Calculated properties

Calculations on the reaction N2H4* → 2 NH2* on Ru(0001) precovered with 5.9 NH per nm² (1.02 nm² cell) with harmonic transition-state theory on r2SCAN+rVV10//rev-vdW-DF2 (remark: the same calculation in rev-vdW-DF2 missed its lab check on clean surfaces' barriers; any barrier to entering the layer is left out) yield a log10 of the unblocked reaction probability per gas-surface encounter at 300 °C (no blocking by the layer) of 0.0.